{"formula": "sulvanite Cu3NbTe4", "sg": "P-43m", "xc": "DFT (r2SCAN)", "smallest zone-centre mode Grüneisen parameter γ_i (ω > 50 cm⁻¹)": -0.20, "−∂ln ω/∂ln V of the highest-frequency phonon at Γ": 0.28, "slope of wavenumber versus pressure for the highest mode at the Brillouin zone centre [cm⁻¹ per GPa]": 2.09, "frequency of the highest optical mode at q = 0 neglecting LO–TO splitting [cm-1]": 263, "pressure shift rate dν/dP of the highest-wavenumber Raman band [cm⁻¹ per GPa]": 2.09, "bulk modulus from hydrostatic compression [GPa]": 35}
{"formula": "Ba2CdGe3", "sg": "C2/m", "xc": "DFT (r2SCAN)", "smallest zone-centre mode Grüneisen parameter γ_i (ω > 50 cm⁻¹)": 0.40, "−∂ln ω/∂ln V of the highest-frequency phonon at Γ": 1.36, "slope of wavenumber versus pressure for the highest mode at the Brillouin zone centre [cm⁻¹ per GPa]": 6.94, "frequency of the highest optical mode at q = 0 neglecting LO–TO splitting [cm-1]": 217, "dω/dP of the highest Raman-active mode [cm⁻¹ per GPa]": 6.94, "bulk modulus from hydrostatic compression [GPa]": 43}
{"formula": "LaNi2GeSb", "sg": "P4/nmm", "xc": "r2SCAN+rVV10", "smallest zone-centre mode Grüneisen parameter γ_i (ω > 50 cm⁻¹)": 1.18, "−∂ln ω/∂ln V of the highest-frequency phonon at Γ": 2.08, "dω/dP of the highest Raman-active mode [cm⁻¹ per GPa]": 4.42, "slope of wavenumber versus pressure for the highest mode at the Brillouin zone centre [cm⁻¹ per GPa]": 4.42, "frequency of the highest optical mode at q = 0 neglecting LO–TO splitting [cm-1]": 249, "bulk modulus from hydrostatic compression [GPa]": 117}
{"formula": "MnP-type IrSi", "sg": "Pnma", "xc": "DFT (r2SCAN)", "smallest zone-centre mode Grüneisen parameter γ_i (ω > 50 cm⁻¹)": 0.35, "−∂ln ω/∂ln V of the highest-frequency phonon at Γ": 0.87, "slope of wavenumber versus pressure for the highest mode at the Brillouin zone centre [cm⁻¹ per GPa]": 1.76, "frequency of the highest optical mode at q = 0 neglecting LO–TO splitting [cm-1]": 434, "dω/dP of the highest Raman-active mode [cm⁻¹ per GPa]": 5.08, "bulk modulus from hydrostatic compression [GPa]": 215}
{"formula": "Y2Ni4GaSi3", "sg": "P-4m2", "xc": "DFT (r2SCAN)", "smallest zone-centre mode Grüneisen parameter γ_i (ω > 50 cm⁻¹)": 1.39, "−∂ln ω/∂ln V of the highest-frequency phonon at Γ": 2.08, "slope of wavenumber versus pressure for the highest mode at the Brillouin zone centre [cm⁻¹ per GPa]": 5.17, "frequency of the highest optical mode at q = 0 neglecting LO–TO splitting [cm-1]": 360, "dω/dP of the highest Raman-active mode [cm⁻¹ per GPa]": 5.17, "bulk modulus from hydrostatic compression [GPa]": 145}
{"formula": "HfCo2Si2", "sg": "I4/mmm", "xc": "DFT (r2SCAN)", "smallest zone-centre mode Grüneisen parameter γ_i (ω > 50 cm⁻¹)": 1.19, "−∂ln ω/∂ln V of the highest-frequency phonon at Γ": 1.75, "slope of wavenumber versus pressure for the highest mode at the Brillouin zone centre [cm⁻¹ per GPa]": 4.52, "frequency of the highest optical mode at q = 0 neglecting LO–TO splitting [cm-1]": 536, "dω/dP of the highest Raman-active mode [cm⁻¹ per GPa]": 4.52, "bulk modulus from hydrostatic compression [GPa]": 207}
{"formula": "AgGe2As3", "sg": "Cc", "xc": "DFT (r2SCAN)", "smallest zone-centre mode Grüneisen parameter γ_i (ω > 50 cm⁻¹)": -1.47, "−∂ln ω/∂ln V of the highest-frequency phonon at Γ": 1.42, "slope of wavenumber versus pressure for the highest mode at the Brillouin zone centre [cm⁻¹ per GPa]": 6.08, "frequency of the highest optical mode at q = 0 neglecting LO–TO splitting [cm-1]": 275, "dω/dP of the highest Raman-active mode [cm⁻¹ per GPa]": 6.08, "bulk modulus from hydrostatic compression [GPa]": 64}
{"formula": "GaGeSb", "sg": "P-3m1", "xc": "r2SCAN+rVV10", "smallest zone-centre mode Grüneisen parameter γ_i (ω > 50 cm⁻¹)": 0.88, "−∂ln ω/∂ln V of the highest-frequency phonon at Γ": 1.35, "dω/dP of the highest Raman-active mode [cm⁻¹ per GPa]": 5.88, "slope of wavenumber versus pressure for the highest mode at the Brillouin zone centre [cm⁻¹ per GPa]": 5.88, "frequency of the highest optical mode at q = 0 neglecting LO–TO splitting [cm-1]": 254, "bulk modulus from hydrostatic compression [GPa]": 58}
{"formula": "HfMoGe", "sg": "Pnma", "xc": "DFT (r2SCAN)", "smallest zone-centre mode Grüneisen parameter γ_i (ω > 50 cm⁻¹)": 1.32, "−∂ln ω/∂ln V of the highest-frequency phonon at Γ": 1.68, "slope of wavenumber versus pressure for the highest mode at the Brillouin zone centre [cm⁻¹ per GPa]": 2.77, "frequency of the highest optical mode at q = 0 neglecting LO–TO splitting [cm-1]": 309, "dω/dP of the highest Raman-active mode [cm⁻¹ per GPa]": 2.77, "bulk modulus from hydrostatic compression [GPa]": 187}
{"formula": "IrGeAs", "sg": "P2_1/c", "xc": "DFT (r2SCAN)", "smallest zone-centre mode Grüneisen parameter γ_i (ω > 50 cm⁻¹)": 0.23, "−∂ln ω/∂ln V of the highest-frequency phonon at Γ": 1.37, "slope of wavenumber versus pressure for the highest mode at the Brillouin zone centre [cm⁻¹ per GPa]": 2.49, "frequency of the highest optical mode at q = 0 neglecting LO–TO splitting [cm-1]": 300, "dω/dP of the highest Raman-active mode [cm⁻¹ per GPa]": 2.49, "bulk modulus from hydrostatic compression [GPa]": 165}
{"formula": "SrGe2", "sg": "I4_1/amd", "xc": "DFT (r2SCAN)", "smallest zone-centre mode Grüneisen parameter γ_i (ω > 50 cm⁻¹)": 0.93, "−∂ln ω/∂ln V of the highest-frequency phonon at Γ": 2.22, "slope of wavenumber versus pressure for the highest mode at the Brillouin zone centre [cm⁻¹ per GPa]": 11.15, "frequency of the highest optical mode at q = 0 neglecting LO–TO splitting [cm-1]": 232, "dω/dP of the highest Raman-active mode [cm⁻¹ per GPa]": 11.15, "bulk modulus from hydrostatic compression [GPa]": 46}
{"formula": "MoGe2", "sg": "Pnma", "xc": "DFT (r2SCAN)", "smallest zone-centre mode Grüneisen parameter γ_i (ω > 50 cm⁻¹)": 0.93, "−∂ln ω/∂ln V of the highest-frequency phonon at Γ": 1.71, "slope of wavenumber versus pressure for the highest mode at the Brillouin zone centre [cm⁻¹ per GPa]": 2.98, "frequency of the highest optical mode at q = 0 neglecting LO–TO splitting [cm-1]": 299, "dω/dP of the highest Raman-active mode [cm⁻¹ per GPa]": 2.95, "bulk modulus from hydrostatic compression [GPa]": 171}
{"formula": "stannite Cu2CdSiTe4", "xc": "r2SCAN+rVV10", "smallest zone-centre mode Grüneisen parameter γ_i (ω > 50 cm⁻¹)": -0.19, "−∂ln ω/∂ln V of the highest-frequency phonon at Γ": 1.25, "dω/dP of the highest Raman-active mode [cm⁻¹ per GPa]": 7.84, "slope of wavenumber versus pressure for the highest mode at the Brillouin zone centre [cm⁻¹ per GPa]": 7.84, "frequency of the highest optical mode at q = 0 neglecting LO–TO splitting [cm-1]": 356, "bulk modulus from hydrostatic compression [GPa]": 57}
{"formula": "Nb2NiSi2", "sg": "Immm", "xc": "DFT (r2SCAN)", "smallest zone-centre mode Grüneisen parameter γ_i (ω > 50 cm⁻¹)": 1.49, "−∂ln ω/∂ln V of the highest-frequency phonon at Γ": 1.82, "slope of wavenumber versus pressure for the highest mode at the Brillouin zone centre [cm⁻¹ per GPa]": 4.12, "frequency of the highest optical mode at q = 0 neglecting LO–TO splitting [cm-1]": 485, "dω/dP of the highest Raman-active mode [cm⁻¹ per GPa]": 4.12, "bulk modulus from hydrostatic compression [GPa]": 215}
{"formula": "PrRhGe3", "sg": "I4mm", "xc": "DFT (r2SCAN)", "smallest zone-centre mode Grüneisen parameter γ_i (ω > 50 cm⁻¹)": 0.67, "−∂ln ω/∂ln V of the highest-frequency phonon at Γ": 1.64, "slope of wavenumber versus pressure for the highest mode at the Brillouin zone centre [cm⁻¹ per GPa]": 3.97, "frequency of the highest optical mode at q = 0 neglecting LO–TO splitting [cm-1]": 260, "dω/dP of the highest Raman-active mode [cm⁻¹ per GPa]": 3.97, "bulk modulus from hydrostatic compression [GPa]": 108}